Task: estimate the PBEsol on HSE06 geometries result for Co incorporated on the Ga sublattice in wurtzite gallium(III) nitride (charge +1, spin 5/2, about C3v symmetry, nucleus: Ga with 4 N at 1.94 to 1.95 Å, 4.51 Å from the atom with the most spin, mean of 3 alike).
Answer: quadrupole coupling eQVzz/h of ⁶⁹Ga -2.07 MHz and net spin on the atom (in its Voronoi cell) 0.000 electrons